First-principles data

crystal; symmetry; case; functional; result
NiF3; R-3; at 300 K; r2SCAN+U; "lattice thermal conductivity (a) 10 W/(m K); lattice thermal conductivity (b) 10 W/(m K); lattice thermal conductivity (c) 15 W/(m K)"
CuNb(PO4)2; P21/m, No. 11; at 600 K; r²SCAN; "frequency below which heat is carried in 100 nm grains (50%) 57 cm-1; frequency below which heat is carried in 100 nm grains (90%) 257 cm-1"